Simulation summary

DFT (PBE) predicts that TlIn3S5 (C2/m) has a theoretical density of 5.19 g cm⁻³, an energy above the convex hull of competing phases of 0 meV/atom and an energy of cohesion of 3.25 eV/atom. r²SCAN+rVV10 predicts that Cs2Se2 (P-62m) has a theoretical density of 4.08 g cm⁻³, an energy above the convex hull of competing phases of 28 meV/atom and an energy of cohesion of 2.89 eV/atom. r²SCAN+U gives NaUOsO6 (Pc, no. 7) a theoretical density of 7.49 g cm⁻³ and an energy above the convex hull of competing phases of 61 meV/atom. optB86b-vdW gives LiBiPoI2 (P63mc) a theoretical density of 6.17 g cm⁻³ and an energy above the convex hull of competing phases of 28 meV/atom. r2SCAN meta-GGA predicts that Tl2HgGeTe4 (I-42m) has a theoretical density of 7.53 g cm⁻³ and an energy above the convex hull of competing phases of -5 meV/atom. r2SCAN meta-GGA gives Ba3MgPa2O9 (P-3m1, no. 164) a theoretical density of 7.20 g cm⁻³, an energy above the convex hull of competing phases of 11 meV/atom and an energy of cohesion of 6.56 eV/atom. r²SCAN+U gives La2CoAlO6 (Fm-3m, no. 225) a theoretical density of 7.03 g cm⁻³ and an energy above the convex hull of competing phases of 4 meV/atom. r2SCAN meta-GGA predicts that NaPdGe (I-42m, no. 121) has a theoretical density of 5.62 g cm⁻³, an energy of cohesion of 3.37 eV/atom and a DOS(EF) of 0.47 per eV per atom. r²SCAN+rVV10 gives CsPb2Br5 (P21/c, no. 14) a theoretical density of 5.93 g cm⁻³, an energy above the convex hull of competing phases of 8 meV/atom and an energy of cohesion of 3.14 eV/atom. r2SCAN meta-GGA predicts that NbWMo (Fmm2, no. 42) has a theoretical density of 12.57 g cm⁻³, an energy of cohesion of 6.74 eV/atom and a DOS(EF) of 0.48 per eV per atom. r²SCAN+rVV10 gives MnPdI (R3m) a theoretical density of 7.31 g cm⁻³, an energy above the convex hull of competing phases of 616 meV/atom, an energy of cohesion of 3.14 eV/atom and a DOS(EF) of 0.08 per eV per atom. r²SCAN+U gives ZrVO4 (Cmmm, no. 65) a theoretical density of 5.03 g cm⁻³ and an energy above the convex hull of competing phases of 96 meV/atom. r²SCAN+U predicts that KFeO2 (Pna21, no. 33) has a theoretical density of 3.28 g cm⁻³ and an energy above the convex hull of competing phases of 6 meV/atom. r2SCAN meta-GGA gives ScZrS2 (P63/mmc, no. 194) (no spin) a theoretical density of 4.65 g cm⁻³, an energy of cohesion of 5.83 eV/atom and a DOS(EF) of 0.53 per eV per atom. DFT (PBE) gives Rh3As2 (P-4m2) a theoretical density of 9.65 g cm⁻³, an energy above the convex hull of competing phases of 48 meV/atom, an energy of cohesion of 5.04 eV/atom and a DOS(EF) of 0.52 per eV per atom. r2SCAN meta-GGA gives BiRhS (P213) a theoretical density of 9.67 g cm⁻³ and an energy of cohesion of 4.05 eV/atom. In the lab, it shows a density of 9.88 g/cm³ (pyrite-type derivative, 298 K, X-ray density). r2SCAN meta-GGA gives LiAu3As2 (Cm, no. 8) (no spin) a theoretical density of 8.94 g cm⁻³ and an energy of cohesion of 3.07 eV/atom. r2SCAN meta-GGA gives HfCoGa (P-62m) a theoretical density of 11.27 g cm⁻³, an energy above the convex hull of competing phases of -7 meV/atom and an energy of cohesion of 5.16 eV/atom. r²SCAN+rVV10 gives double perovskite Pb2FeMoO6 a theoretical density of 8.85 g cm⁻³, an energy above the convex hull of competing phases of 44 meV/atom, an energy of cohesion of 5.14 eV/atom and a DOS(EF) of 0.18 per eV per atom. r²SCAN+rVV10 predicts that Rb3Zr2Cl9 (P63/mmc, no. 194) has a theoretical density of 3.21 g cm⁻³, an energy above the convex hull of competing phases of 14 meV/atom and an energy of cohesion of 4.13 eV/atom. r2SCAN meta-GGA predicts that LiMgZrRh (F-43m, no. 216) has a theoretical density of 5.58 g cm⁻³, an energy of cohesion of 3.99 eV/atom and a DOS(EF) of 0.691 per eV per atom. r²SCAN+rVV10 predicts that Ni3HgN (Pm-3m, no. 221) has a theoretical density of 11.63 g cm⁻³, an energy above the convex hull of competing phases of -54 meV/atom, an energy of cohesion of 4.12 eV/atom and a DOS(EF) of 0.48 per eV per atom. r²SCAN+U predicts that NaV2Br6 (Fdd2, no. 43) has a theoretical density of 3.90 g cm⁻³. r2SCAN meta-GGA gives Ti2VC2 (C2/m, no. 12) a theoretical density of 4.96 g cm⁻³, an energy of cohesion of 6.66 eV/atom and a DOS(EF) of 0.361 per eV per atom. r²SCAN+rVV10 predicts that ScMoCl6 (P2/m, no. 10) has a theoretical density of 3.04 g cm⁻³, an energy above the convex hull of competing phases of 2 meV/atom and an energy of cohesion of 4.15 eV/atom. r2SCAN meta-GGA predicts that Heusler Cu2MnIn has a theoretical density of 8.39 g cm⁻³, an energy of cohesion of 3.41 eV/atom and a DOS(EF) of 0.34 per eV per atom. Experiment gives Cu2MnIn (Fm-3m) a density of 8.24 g/cm³ (Heusler). optB88-vdW predicts that rhombohedral GeTe has a theoretical density of 5.85 g cm⁻³. In experiments on GeTe (R3m), the density is 6.14 g/cm³. r2SCAN meta-GGA gives BaAuF7 (P-1, no. 2) a theoretical density of 5.89 g cm⁻³, an energy above the convex hull of competing phases of -49 meV/atom and an energy of cohesion of 3.46 eV/atom. r2SCAN meta-GGA gives orthorhombic Ca2Si a theoretical density of 2.18 g cm⁻³, an energy above the convex hull of competing phases of -43 meV/atom and an energy of cohesion of 3.49 eV/atom. In the lab, Ca2Si (Pnma) shows a density of 2.17 g/cm³ (PbCl2 type). r²SCAN+rVV10 predicts that CuCl2 (I-42d, no. 122) has a theoretical density of 3.25 g cm⁻³, an energy above the convex hull of competing phases of 103 meV/atom and an energy of cohesion of 2.95 eV/atom. Measurements on CuCl2 (C2/m) find a density of 3386 kg/m³ (298 K) and a cohesive energy of 2.85 eV per atom (heats of formation). r²SCAN+D4 gives BiAl2I7 (P21/m, no. 11) a theoretical density of 4.47 g cm⁻³ and an energy above the convex hull of competing phases of 63 meV/atom. DFT (PBE) gives PdCl2 (Pnnm, no. 58) a theoretical density of 3.04 g cm⁻³ and an energy of cohesion of 2.70 eV/atom. Experiment gives PdCl2 (phase not stated) a density of 4 g/cm³ (291 K) and a cohesive energy of 2.83 eV per atom (heats of formation).